DFT results

We ran PBEsol+DMFT on cubic Fe<sub>8</sub>Mn<sub>3</sub>Si<sub>5</sub> (Pm-3m) and found that its largest long-lived d-shell local moment in the paramagnetic state is 2.710 μB and its max. d-shell μ<sub>inst</sub> is 3.042 μB.
We ran PBEsol+DMFT on Cr3Mn4 (I4/mmm) and found that its largest long-lived d-shell local moment in the paramagnetic state is 0.730 μB, its max. d-shell μ<sub>inst</sub> is 2.111 μB and its mass enhancement m*/m is 1.612.
We ran PBEsol+DMFT on a (100) film of HfZrCoAs (about 10 Å thick (on the ordered crystal's own axes)) and found that its largest long-lived d-shell local moment in the paramagnetic state is 0.100 μB, its max. d-shell μ<sub>inst</sub> is 1.438 μB and its mass enhancement m*/m is 1.076.
We ran PBEsol+DMFT on CoTl2GeO6 (R3) and found that its largest long-lived d-shell local moment in the paramagnetic state is 2.845 μB and its max. d-shell μ<sub>inst</sub> is 2.875 μB.
We ran PBEsol+DMFT on a neutral Pd monovacancy in monoclinic PdHF<sub>6</sub> (C2/m) (32-atom cell) and found that its largest long-lived d-shell local moment in the paramagnetic state is 0.691 μB and its max. d-shell μ<sub>inst</sub> is 1.421 μB.
We ran PBEsol+DMFT on orthorhombic Ni<sub>2</sub>La<sub>2</sub>GeP (Amm2) and found that its largest long-lived d-shell local moment in the paramagnetic state is 0.082 μB, its max. d-shell μ<sub>inst</sub> is 1.009 μB and its mass enhancement m*/m is 1.205.
When rhombohedral Ni<sub>2</sub>MgAsO<sub>6</sub> (R3) is calculated with PBEsol+DMFT, the largest long-lived d-shell local moment in the paramagnetic state is 1.686 μB and the max. d-shell μ<sub>inst</sub> is 1.818 μB.
We ran PBEsol+DMFT on Rh2Pt7 (P-31m) and found that its largest long-lived d-shell local moment in the paramagnetic state is 0.275 μB and its max. d-shell μ<sub>inst</sub> is 1.317 μB.
When a Sr dopant on a Ba site (site 2 of 2) in monoclinic MnBa<sub>2</sub>O<sub>3</sub> (C2/c) (1 in 8) is calculated with PBEsol+DMFT (remark: not the ground state), the largest long-lived d-shell local moment in the paramagnetic state is 4.754 μB and the max. d-shell μ<sub>inst</sub> is 4.780 μB.
We ran PBEsol+DMFT on a neutral Mn monovacancy in tetragonal AlMn<sub>2</sub>Si (P4/mmm) (32-atom cell) (remark: doubtful: the result may owe much to the strain of another method's geometry) and found that its largest long-lived d-shell local moment in the paramagnetic state is 2.262 μB and its max. d-shell μ<sub>inst</sub> is 2.732 μB.
When monoclinic MnOF<sub>2</sub>(010) surface (P2<sub>1</sub>/c) (12.3 Å film) is calculated with PBEsol+DMFT, the largest long-lived d-shell local moment in the paramagnetic state is 4.714 μB and the max. d-shell μ<sub>inst</sub> is 4.749 μB.
We ran PBEsol+DMFT on tetragonal Co<sub>2</sub>SrN<sub>2</sub> (I4/mcm) and found that its largest long-lived d-shell local moment in the paramagnetic state is 0.057 μB, its max. d-shell μ<sub>inst</sub> is 1.505 μB and its mass enhancement m*/m is 1.349.